{"compound": "gas-phase reaction BEt3 + H2S → BEt2(SH) + C2H6", "method": "transition-state theory on ωB97M-V//PBE0-D3(BJ)", "remark": "not checked against measurements; the barrier from the reactants' complex may be much higher", "log10 k_eff (s⁻¹) per molecule at 100 Pa co-reactant pressure and 200 °C": -7.8, "log10 k_eff (s⁻¹) per molecule at 100 Pa co-reactant pressure and 300 °C": -6.1, "log10 k_eff (s⁻¹) per molecule at 100 Pa co-reactant pressure and 400 °C": -4.8}
{"compound": "gas-phase reaction MoCp2H2 + H2 → MoCpH3 + CpH", "method": "transition-state theory on ωB97M(2)//PBE0-D3(BJ)", "remark": "not checked against measurements; the saddle lies below the separated products; far from the other functionals; a ground state's spin is unsure; the products need a change of spin; oxidative addition wasn't searched", "log10 k_eff (s⁻¹) per molecule at 100 Pa co-reactant pressure and 200 °C": -28.2, "log10 k_eff (s⁻¹) per molecule at 100 Pa co-reactant pressure and 300 °C": -21.2, "log10 k_eff (s⁻¹) per molecule at 100 Pa co-reactant pressure and 400 °C": -16.3}
{"compound": "the gas-phase reaction Mg(OtBu)2 + NH3 → Mg(NH2)(OtBu) + tBuOH", "method": "transition-state theory on CCSD(T)//PBE0-D3(BJ)", "remark": "not checked against measurements; the saddle lies below the separated products; the reactants first form a complex; the barrier from the reactants' complex may be much higher", "log10 k_eff (s⁻¹) per molecule at 100 Pa co-reactant pressure and 200 °C": 1.3, "log10 k_eff (s⁻¹) per molecule at 100 Pa co-reactant pressure and 300 °C": 2.6, "log10 k_eff (s⁻¹) per molecule at 100 Pa co-reactant pressure and 400 °C": 3.5}
{"compound": "gas-phase reaction Nb(NEt2)5 + H2O → Nb(NEt2)4(OH) + HNEt2", "method": "transition-state theory on PBE0-D3(BJ)", "remark": "not checked against measurements; the barrier from the reactants' complex may be much higher", "log10 k_eff (s⁻¹) per molecule at 100 Pa co-reactant pressure and 200 °C": 0.4, "log10 k_eff (s⁻¹) per molecule at 100 Pa co-reactant pressure and 300 °C": 0.7, "log10 k_eff (s⁻¹) per molecule at 100 Pa co-reactant pressure and 400 °C": 0.9}
{"compound": "gas-phase reaction Ge(OtBu)4 + H2S → Ge(OtBu)3(SH) + tBuOH", "method": "transition-state theory on r2SCAN-D4//PBE0-D3(BJ)", "remark": "not checked against measurements; the barrier from the reactants' complex may be much higher", "log10 k_eff (s⁻¹) per molecule at 100 Pa co-reactant pressure and 200 °C": -8.3, "log10 k_eff (s⁻¹) per molecule at 100 Pa co-reactant pressure and 300 °C": -6.5, "log10 k_eff (s⁻¹) per molecule at 100 Pa co-reactant pressure and 400 °C": -5.1}
{"compound": "gas-phase reaction Rh(acac)(chd) + H2 → RhH(chd) + Hacac", "system": "acac: acetylacetonato, chd: 1,3-cyclohexadiene", "method": "transition-state theory on PBE0-D3(BJ)", "remark": "not checked against measurements; the saddle lies below the separated products; oxidative addition wasn't searched", "log10 k_eff (s⁻¹) per molecule at 100 Pa co-reactant pressure and 200 °C": -6.6, "log10 k_eff (s⁻¹) per molecule at 100 Pa co-reactant pressure and 300 °C": -3.9, "log10 k_eff (s⁻¹) per molecule at 100 Pa co-reactant pressure and 400 °C": -2.7}
{"compound": "gas-phase reaction ZrCp2Cl2 + HF → ZrCp2FCl + HCl", "method": "transition-state theory on PBE0-D3(BJ)", "remark": "not checked against measurements; the barrier from the reactants' complex may be much higher", "log10 k_eff (s⁻¹) per molecule at 100 Pa co-reactant pressure and 200 °C": 0.7, "log10 k_eff (s⁻¹) per molecule at 100 Pa co-reactant pressure and 300 °C": 1.0, "log10 k_eff (s⁻¹) per molecule at 100 Pa co-reactant pressure and 400 °C": 1.2}
{"compound": "gas-phase reaction SbI3 + HF → SbFI2 + HI", "method": "transition-state theory on ωB97M-V//PBE0-D3(BJ)", "remark": "not checked against measurements; the barrier from the reactants' complex may be much higher", "log10 k_eff (s⁻¹) per molecule at 100 Pa co-reactant pressure and 200 °C": -4.5, "log10 k_eff (s⁻¹) per molecule at 100 Pa co-reactant pressure and 300 °C": -3.1, "log10 k_eff (s⁻¹) per molecule at 100 Pa co-reactant pressure and 400 °C": -2.1}
{"compound": "gas-phase reaction Sn(iPr)(NMe2)3 + H2O → Sn(iPr)(NMe2)2(OH) + HNMe2", "method": "transition-state theory on r2SCAN-D4//PBE0-D3(BJ)", "remark": "not checked against measurements; the reactants first form a complex; the barrier from the reactants' complex may be much higher", "log10 k_eff (s⁻¹) per molecule at 100 Pa co-reactant pressure and 200 °C": 3.5, "log10 k_eff (s⁻¹) per molecule at 100 Pa co-reactant pressure and 300 °C": 3.3, "log10 k_eff (s⁻¹) per molecule at 100 Pa co-reactant pressure and 400 °C": 3.2}
{"compound": "gas-phase reaction TiCp2Me2 + H2 → TiCpHMe2 + CpH", "method": "transition-state theory on r2SCAN-D4//PBE0-D3(BJ)", "remark": "not checked against measurements", "log10 k_eff (s⁻¹) per molecule at 100 Pa co-reactant pressure and 200 °C": -16.9, "log10 k_eff (s⁻¹) per molecule at 100 Pa co-reactant pressure and 300 °C": -13.1, "log10 k_eff (s⁻¹) per molecule at 100 Pa co-reactant pressure and 400 °C": -10.4}
{"compound": "gas-phase reaction SnCl2 + H2O → SnCl(OH) + HCl", "method": "transition-state theory on r2SCAN-D4//ωB97M-V", "remark": "not checked against measurements; the saddle lies below the separated products; the barrier from the reactants' complex may be much higher", "log10 k_eff (s⁻¹) per molecule at 100 Pa co-reactant pressure and 200 °C": 0.9, "log10 k_eff (s⁻¹) per molecule at 100 Pa co-reactant pressure and 300 °C": 1.2, "log10 k_eff (s⁻¹) per molecule at 100 Pa co-reactant pressure and 400 °C": 1.5}
{"compound": "gas-phase reaction P(NEt2)3 + NH3 → P(NH2)(NEt2)2 + HNEt2", "method": "transition-state theory on ωB97M(2)//PBE0-D3(BJ)", "remark": "not checked against measurements; the barrier from the reactants' complex may be much higher", "log10 k_eff (s⁻¹) per molecule at 100 Pa co-reactant pressure and 200 °C": -22.3, "log10 k_eff (s⁻¹) per molecule at 100 Pa co-reactant pressure and 300 °C": -18.0, "log10 k_eff (s⁻¹) per molecule at 100 Pa co-reactant pressure and 400 °C": -15.0}
{"compound": "gas-phase reaction Sn(dmamp)2 + NH3 → Sn(NH2)(dmamp) + Hdmamp", "system": "dmamp: 1-dimethylamino-2-methyl-2-propoxo", "method": "transition-state theory on ωB97M(2)//PBE0-D3(BJ)", "remark": "not checked against measurements; the saddle lies below the separated products; the barrier from the reactants' complex may be much higher", "log10 k_eff (s⁻¹) per molecule at 100 Pa co-reactant pressure and 200 °C": -5.0, "log10 k_eff (s⁻¹) per molecule at 100 Pa co-reactant pressure and 300 °C": -3.7, "log10 k_eff (s⁻¹) per molecule at 100 Pa co-reactant pressure and 400 °C": -2.8}
{"compound": "gas-phase reaction AsCl3 + HF → AsFCl2 + HCl", "method": "transition-state theory on r2SCAN-D4//PBE0-D3(BJ)", "remark": "not checked against measurements; the barrier from the reactants' complex may be much higher", "log10 k_eff (s⁻¹) per molecule at 100 Pa co-reactant pressure and 200 °C": -6.1, "log10 k_eff (s⁻¹) per molecule at 100 Pa co-reactant pressure and 300 °C": -4.5, "log10 k_eff (s⁻¹) per molecule at 100 Pa co-reactant pressure and 400 °C": -3.3}
{"compound": "gas-phase reaction Hf(OMe)4 + H2O → Hf(OH)(OMe)3 + MeOH", "method": "transition-state theory on r2SCAN-D4//PBE0-D3(BJ)", "remark": "not checked against measurements; the saddle lies below the separated products; the reactants first form a complex; the barrier from the reactants' complex may be much higher", "log10 k_eff (s⁻¹) per molecule at 100 Pa co-reactant pressure and 200 °C": 4.8, "log10 k_eff (s⁻¹) per molecule at 100 Pa co-reactant pressure and 300 °C": 4.6, "log10 k_eff (s⁻¹) per molecule at 100 Pa co-reactant pressure and 400 °C": 4.4}
{"compound": "gas-phase reaction SnF4 + H2O → SnF3(OH) + HF", "method": "transition-state theory on CCSD(T)//PBE0-D3(BJ)", "remark": "not checked against measurements; the saddle lies below the separated products; the reactants first form a complex; the barrier from the reactants' complex may be much higher", "log10 k_eff (s⁻¹) per molecule at 100 Pa co-reactant pressure and 200 °C": 3.0, "log10 k_eff (s⁻¹) per molecule at 100 Pa co-reactant pressure and 300 °C": 3.0, "log10 k_eff (s⁻¹) per molecule at 100 Pa co-reactant pressure and 400 °C": 3.0}
{"compound": "gas-phase reaction MoOF3 + H2 → Mo(O)HF2 + HF", "method": "transition-state theory on r2SCAN-D4//PBE0-D3(BJ)", "remark": "not checked against measurements", "log10 k_eff (s⁻¹) per molecule at 100 Pa co-reactant pressure and 200 °C": -6.0, "log10 k_eff (s⁻¹) per molecule at 100 Pa co-reactant pressure and 300 °C": -4.3, "log10 k_eff (s⁻¹) per molecule at 100 Pa co-reactant pressure and 400 °C": -3.1}
{"compound": "the gas-phase reaction SiMe3(NHSiMe3) + H2O → SiMe2(NHSiMe3)(OH) + CH4", "method": "transition-state theory on ωB97M(2)//PBE0-D3(BJ)", "remark": "not checked against measurements; the barrier from the reactants' complex may be much higher", "log10 k_eff (s⁻¹) per molecule at 100 Pa co-reactant pressure and 200 °C": -19.3, "log10 k_eff (s⁻¹) per molecule at 100 Pa co-reactant pressure and 300 °C": -15.7, "log10 k_eff (s⁻¹) per molecule at 100 Pa co-reactant pressure and 400 °C": -13.1}
{"compound": "gas-phase reaction Mn(iPr-amd)2 + NH3 → Mn(NH2)(iPr-amd) + HiPr-amd", "system": "iPr-amd: N,N'-diisopropylacetamidinato", "method": "transition-state theory on PBE0-D3(BJ)", "remark": "not checked against measurements; the saddle lies below the separated products; the reactants first form a complex; the barrier from the reactants' complex may be much higher", "log10 k_eff (s⁻¹) per molecule at 100 Pa co-reactant pressure and 200 °C": -0.4, "log10 k_eff (s⁻¹) per molecule at 100 Pa co-reactant pressure and 300 °C": 1.4, "log10 k_eff (s⁻¹) per molecule at 100 Pa co-reactant pressure and 400 °C": 2.7}
{"compound": "gas-phase reaction HfCp(NMe2)3 + HF → HfF(NMe2)3 + CpH", "method": "transition-state theory on ωB97M-V//PBE0-D3(BJ)", "remark": "not checked against measurements; the barrier from the reactants' complex may be much higher", "log10 k_eff (s⁻¹) per molecule at 100 Pa co-reactant pressure and 200 °C": -1.7, "log10 k_eff (s⁻¹) per molecule at 100 Pa co-reactant pressure and 300 °C": -1.0, "log10 k_eff (s⁻¹) per molecule at 100 Pa co-reactant pressure and 400 °C": -0.5}
{"compound": "gas-phase reaction Rh(Me-amd)(CO)2 + H2 → RhH(CO)2 + HMe-amd", "system": "Me-amd: N,N'-dimethylacetamidinato", "method": "transition-state theory on PBE0-D3(BJ)", "remark": "not checked against measurements; the saddle lies below the separated products; a lower saddle may have been missed; oxidative addition wasn't searched", "log10 k_eff (s⁻¹) per molecule at 100 Pa co-reactant pressure and 200 °C": -4.1, "log10 k_eff (s⁻¹) per molecule at 100 Pa co-reactant pressure and 300 °C": -2.8, "log10 k_eff (s⁻¹) per molecule at 100 Pa co-reactant pressure and 400 °C": -1.8}
{"compound": "gas-phase reaction SiH2(NEt2)2 + H2O → SiH(NEt2)2(OH) + H2", "method": "transition-state theory on CCSD(T)//PBE0-D3(BJ)", "remark": "not checked against measurements; the barrier from the reactants' complex may be much higher", "log10 k_eff (s⁻¹) per molecule at 100 Pa co-reactant pressure and 200 °C": -12.3, "log10 k_eff (s⁻¹) per molecule at 100 Pa co-reactant pressure and 300 °C": -9.9, "log10 k_eff (s⁻¹) per molecule at 100 Pa co-reactant pressure and 400 °C": -8.2}
{"compound": "gas-phase reaction SnEt4 + H2S → SnEt3(SH) + C2H6", "method": "transition-state theory on ωB97M(2)//PBE0-D3(BJ)", "remark": "not checked against measurements; the barrier from the reactants' complex may be much higher", "log10 k_eff (s⁻¹) per molecule at 100 Pa co-reactant pressure and 200 °C": -13.7, "log10 k_eff (s⁻¹) per molecule at 100 Pa co-reactant pressure and 300 °C": -10.8, "log10 k_eff (s⁻¹) per molecule at 100 Pa co-reactant pressure and 400 °C": -8.8}
{"compound": "the gas-phase reaction TaMe5 + HF → TaMe4F + CH4", "method": "transition-state theory on PBE0-D3(BJ)", "remark": "not checked against measurements; the reactants first form a complex; the barrier from the reactants' complex may be much higher", "log10 k_eff (s⁻¹) per molecule at 100 Pa co-reactant pressure and 200 °C": 3.4, "log10 k_eff (s⁻¹) per molecule at 100 Pa co-reactant pressure and 300 °C": 3.3, "log10 k_eff (s⁻¹) per molecule at 100 Pa co-reactant pressure and 400 °C": 3.3}